{"compound": "amorphous InGaZnO4", "system": "Zn atom (bonded to 5 O at 1.94 to 2.24 Å), defect-free, quenched sample 6", "method": "HSE06 on r²SCAN geometries", "remark": "such values missed their lab check; a learned potential made the glass", "QCC C_Q for Zn-67 [MHz]": -20.4}